Computed values

When the exit-channel complex of the gas-phase GaF3 + Si2H6 → Ga(SiH3)F2 + SiH3F silylation (total electron spin 0) is calculated with ωB97X-D3(BJ), the Si–F distance (bond formed in the reaction) is 1.66 Å and the Si–F Mayer BO (bond made in the reaction) is 0.85.
We ran ωB97M-V/SMD//B3LYP-D4 on the second intermediate in the aqueous cleavage of the Si-N bond of Si(NH2)3-NH2 (a cluster model of silicon nitride) by HF with H3PO4 (3 further explicit waters, etchant at 1 mol/L, its parts already together, associative path; at this point: adduct) and found that its WBI of the Si–N bond to the leaving group is 0.47, its q_IAO(central Si) is 1.82 e, its IAO atomic charge on the departing N atom is -0.79 e and its Si-F WBO (newly formed bond) is 0.52.
We ran RPBE//r2SCAN+rVV10 on the reaction Cl* + H* → HCl(g) (recombinative desorption) at a threefold atom at the trench's edge and the dimer atom that it bears (Ga-Cl and As-H) on β2(2×4) reconstruction of otherwise bare GaAs(001) (A = 2.55 nm² per surface cell) (remark: r2SCAN+rVV10 missed its lab check on barriers) and found that its activation energy is 1.12 eV, its reverse activation barrier measured from the adsorbed final state is 0.25 eV and its effective energy barrier including the desorption step (largest climb from any state to any later state) is 1.12 eV.
We ran HSE06 on r2SCAN+rVV10 geometries on B1-phase AlN with Er occupying 8.33% of cation sites (zero pressure, one Al44Er4N48 SQS) (remark: not checked against measurements; 4f levels left out) and found that its valence-band maximum relative to that of the wurtzite phase, aligned at the anions is 0.79 eV and its lowest unoccupied level relative to that of the wurtzite phase, aligned at the anions is -0.08 eV.
We ran PBEsol on r2SCAN+rVV10 geometries on perovskite SrTiO3 with 4 Sr replaced by Ba in a supercell of 8 formula units (one quasi-random cell, (001) film clamped to the lattice of SrVO3, space group P42mc, pseudocubic axes a ≤ b) (remark: not checked against measurements; for one orientation of the dopants) and found that its avg. Ti Born effective charge (BEC, aa component) is 6.90 e, its average Born effective charge of Ti along the b axis is 6.90 e, its mean Ti Born charge Z* parallel to the c axis is 4.74 e, its avg. O Born effective charge (BEC, aa component) is -3.18 e, its average Born effective charge of O along the b axis is -3.18 e and its mean O Born charge Z* parallel to the c axis is -2.52 e.
When a neutral Ti atom interacting with a neutral Y atom in vacuum (most stable electronic state found within the spin-unrestricted approach) is calculated with scalar-relativistic r2SCAN, the expectation value of S² at a separation of 1.2 Å is 3.76, the expectation value of S² at a separation of 1.3 Å is 3.76, the expectation value of S² at a separation of 1.4 Å is 3.77, the expectation value of S² at a separation of 1.5 Å is 0.76, the expectation value of S² at a separation of 1.6 Å is 0.77 and the expectation value of S² at a separation of 1.8 Å is 0.77.
When MgAgSb in F-43m (r2SCAN structure) is calculated with HSE06 (remark: without dispersion, so weakly bound layers or chains may lie too far apart), the ρλ at constant λ is 52.7 ×10⁻¹⁶ Ω m².
When the reaction O-H* + SiH3(NSi2H6) → O-SiH3* + disilazane (first ligand exchange) on α-cristobalite SiO2(101) with 4.9 single silanols per nm² (1.63 nm² cell) is calculated with RPBE//r2SCAN+rVV10 (remark: r2SCAN+rVV10 missed its lab check on barriers), the energy barrier measured from the adsorbed state is 0.98 eV, the saddle-point energy relative to the separated reactants is 1.17 eV, the reverse activation barrier measured from the adsorbed final state is 1.32 eV and the effective energy barrier including the desorption step (largest climb from any state to any later state) is 1.17 eV.
We ran ωB97X-D3(BJ) on the transition state for the gas-phase addition reaction MoO2Cl2 + CH3OH → MoO(CH3O)(OH)Cl2 (singlet PES) and found that its imag. freq. (abs. value) is 1355 cm⁻¹ and its net charge of the first reactant fragment from Hirshfeld population analysis is -0.02 e.
When a Ga atom (bonded to 4 O; to 5 O without the defect; 2.50 Å from the defect) at interstitial H (charge -1; as H on metal; nearest metals Zn at 1.7 Å, Zn at 2.1 Å, Ga at 2.5 Å, In at 3.2 Å and Zn at 3.4 Å) in amorphous mixed oxide of indium, gallium and zinc in the atomic proportions 1:3:2 is calculated with HSE06 on r2SCAN geometries (remark: such values missed their lab check; a learned potential made the glass; usually not the lowest form at this charge), the NQCC C_Q for Ga-71 is 34.4 MHz.
We ran RPBE on r2SCAN geometries on Pt migration by the vacancy mechanism in NiAl in Pm-3m (on Ni's site, paired with a vacancy of Ni) (remark: the same calculation in r2SCAN missed its lab check) and found that its activation energy of diffusion at a fixed vacancy concentration is 2.53 eV.
When Ruddlesden-Popper Ca3Hf2O7 ((001) film at -2% biaxial strain, space group Cmc21) is calculated with DD-PBE0 on r2SCAN+rVV10 geometries (remark: not checked against measurements), the computed energy gap is 6.8 eV.
We ran rev-vdW-DF2 on Mo(CO)4* → Mo(CO)3* + CO* on Si-terminated Mo5Si3(110) (remark: this method missed its lab check) and found that its reaction barrier measured from the adsorbed reactant is 0.12 eV.
We ran r2SCAN on HSE06 geometries on Cu on the Ti site in antiferrodistortive TiSrO3 (charge -1, spin 1, about C1 symmetry, nucleus: Ti with 6 O at 1.87 to 2.04 Å, 3.85 Å from the atom with the most spin, mean of 3 alike) (remark: some of the distortion may be the host's own) and found that its N↑ − N↓ in the atom's Voronoi cell is 0.015 electrons.
When one adsorbed Ir atom on an W(211) substrate is calculated with transition-state theory on RPBE with PBEsol's prefactor (remark: the same calculation in r2SCAN+rVV10 missed its lab check on barriers), the adatom hop rate per path along the easy diffusion direction at 25 °C is 73 s⁻¹, the adatom hop rate per path along the easy diffusion direction at 100 °C is 8600 s⁻¹, the adatom hop rate per path along the easy diffusion direction at 250 °C is 2e+06 s⁻¹ and the adatom hop rate per path along the easy diffusion direction at 400 °C is 4.1e+07 s⁻¹.
We ran rev-vdW-DF2 on CH3CH(CH2)NCHCHNCH(CH3)CH3_ad → CH3CH(CH3)NCHCHNC(CH2)CH3_ad + H_ad on δ-Ni2Si (100) (Ni-terminated, axes b < a < c) and found that its stretched C-H bond length in the TS geometry (bond breaking) is 1.59 Å, its abs(ν_imag) at the TS, rigid slab is 762 cm⁻¹, its net Bader charge of the adsorbate at the transition state is -1.16 e and its ZPE difference between transition state and initial state is -0.17 eV.
When germanium on the silicon sublattice at the (0001) stacking fault in TaSi2 in P6222, hexagonal (fault vector 1/6[2-1-10]) is calculated with RPBE on r2SCAN geometries (remark: not checked against measurements), the E_seg at the site nearest the fault plane, negative for binding is -0.043 eV and the E_seg at the most stable site near the fault, negative for binding is -0.079 eV.
When the reaction [C2F3O2]* + HfCp(NMe2)3 → NMe2* + [C2F3O2]Hf(C5H5)(NMe2)2 (HfCp(NMe2)3 = (cyclopentadienyl)tris(dimethylamido)hafnium) at a full inhibitor layer of CF3COOH (bound by CF3COOH + NH2* → C2O2F3* + NH3; 3.4 per nm²), less one molecule per cell, on a-Si3N4 slab terminated by NH2 (4.3 nm⁻²) and NH (4.3 nm⁻²) (10 Pa gas pressure, 1.16 nm² cell) is calculated with transition-state theory on ωB97M-V//r2SCAN+rVV10 (remark: not checked against measurements; a higher saddle may lie on the way; an unconfirmed saddle; its edge-sharing tetrahedra may be unusually reactive; one patch of a glass that a learned potential made; the slab has a lower form; with estimated vibrations), the log10(k/s⁻¹) from the adsorbed state at 250 °C is -22.8.
When the reaction CH3C(O)OOH + SiH(OH)3 → CH3COOH + Si(OH)4 in aqueous solution (purely implicit solvation in pure water, undissociated molecules at 1 M) is calculated with r2SCAN-D4/SMD//B3LYP-D4 (remark: checked against only a few measurements), the ΔG_rxn at 25 °C is -438.6 kJ/mol.
We ran TASK on r2SCAN+rVV10 geometries on a shorted capacitor of tetragonal (P4mm) PbTiO3 (001) between Ir(001) electrodes (17 cation planes thick, ending in PbO, fcc Ir strained to fit the film, abrupt single-domain model) (remark: the same calculation in r2SCAN+rVV10 missed its lab check; includes any change in the interface's bonding) and found that its electron barrier change ΔΦ_n upon polarization switching (away from the electrode minus toward it) is -0.16 eV.
We ran PBEsol on HSE06 geometries on Pt on Si's site next to interstitial C in diamond cubic Si in Fd-3m (charge +1, spin 1/2, about Cs symmetry, nucleus: Si with 4 Si at 2.32 to 2.36 Å, 3.29 Å from the atom with the most spin, mean of 2 alike) and found that its N↑ − N↓ in the atom's Voronoi cell is 0.042 electrons.
When the gas-phase dissociative ionization e⁻ + AlMe2(OEt) → AlMe(OEt) + CH3⁺ + 2 e⁻ is calculated with PBE0-D3(BJ)//ωB97X-D3(BJ) (remark: not checked against measurements), the thermochemical onset at 0 K is 13.36 eV.
We ran PBE0-D3(BJ) on gaseous SiCl2(OH2) and found that its Si-L bond length (L bound through Cl) is 2.144 Å, its Si-L bond length (L bound through O) is 2.090 Å, its partial charge on the central Si from IAO population analysis is 0.58 e and its QTAIM charge on the central Si is 1.53 e.
When a surface Zn atom (bonded to 3 O, and to Cl of the adsorbate; 1.7 Å below the adsorbate-free surface's top heavy atom) beside intact adsorbed HfCl4 on InGaZnO4 (amorphous, bare surface) (adsorbate coverage of 0.86 per nm²) is calculated with r2SCAN on r2SCAN+rVV10 geometries (remark: one small patch, and a learned potential made the glass), the ground-state Bader charge of Zn is 1.25 e and the Bader charge on Zn in the core-hole state, including the charge of the hole is 1.83 e.
We ran rev-vdW-DF2//r2SCAN+rVV10 on the reaction Hf(C2H5)2* + F* + Zn(C2H5)2(g) → Hf(C2H5)3* + ZnF(C2H5)(g) at a top Hf atom (originally bonded to 6 F) on HfF4(100) (1.52 nm² cell) (remark: not checked against measurements) and found that its ligand uptake energy (negative = exothermic) is 1.74 eV.
When the reaction SiH3(NiPr2) → SiH2(NiPr2)* + H* (SiH3(NiPr2) = (diisopropylamino)silane) at a full inhibitor layer of (dimethylamino)trimethylsilane (bound by SiMe3(NMe2) → SiC5H14N* + ½ H2; 2.0 per nm²) on bare Mo(110) (1.54 nm² cell, gas at 10 Pa) is calculated with transition-state theory on r2SCAN+rVV10 (remark: not checked against measurements; an upper limit; its electronic state is in doubt; other bonds change too; the inhibitors move aside, over an unknown barrier; with estimated vibrations), the log10 of net reaction events per site per second at 150 °C, disregarding competing reactions is 4.3, the log10 of net reaction events per site per second at 250 °C, disregarding competing reactions is 4.3 and the log10 of net reaction events per site per second at 350 °C, disregarding competing reactions is 4.3.
When the reaction CH2NC(CH3)NC* + O* → CHNC(CH3)NC* + OH* on Rh(111) is calculated with optB88-vdW//rev-vdW-DF2 (remark: the same calculation in rev-vdW-DF2 missed its lab check), the E_a relative to separately adsorbed reactants is 1.09 eV.
We ran ωB97M-V//ωB97X-D3(BJ) on the dissociation of gas-phase RhF(CO)2⁺ into Rh(CO)2⁺ and F (remark: not checked against measurements; a ground state's spin is unsure) and found that its reaction energy for dissociation at 0 K is 2.78 eV.
We ran r2SCAN on r2SCAN+rVV10 geometries on the reaction Si-H + H2O → Si-OH + H2 of one molecule with one Si-H bond in silicon-rich amorphous SiN:H network in which H makes up 13% of the atoms (Si52N56H16 cell) (for the bond that gave the lowest TS in the search) (remark: barely checked against measurements; the glass is a bond-switching model; probably about 0.2 eV too low, to judge by coupled cluster on molecules) and found that its activation energy relative to the molecule's lowest-energy state next to the bond is 0.66 eV.
When wurtzite GaN with Sc on 50% of the cation sites, with the dopants confined to every second basal plane (stress-free, Ga24Sc24N48 cell) is calculated with r2SCAN+rVV10 (remark: this method missed its lab check), the ε_∞ perpendicular to c is 6.14 and the ε_∞ parallel to c is 5.92.
We ran optB88-vdW//rev-vdW-DF2 on the reaction cyclo[C(CHC)CH(O)CCHCHCH]* → cyclo[C(CHC)CCHCHCCH(O)]* + H* on Ru(10-15) (remark: not checked against measurements) and found that its reaction energy for separately adsorbed reactants and products is 0.16 eV.
When an O atom (bonded to 3 Si at 1.80 to 1.86 Å; 1.8 Å from the defect's centre; 2.1 Å into the amorphous Si3N4 from the interface) at a Si dangling bond (backed by three N) (charge +1; 2.0 Å into the amorphous Si3N4 from the interface) in a stack of atomistic model 2 of a layer of SiO2 on top of Si3N4 is calculated with HSE06 ΔSCF (remark: atoms' shifts narrowly missed their lab check; one small model of the interface), the O 1s BE shift vs. the same atom without the defect is 2.18 eV.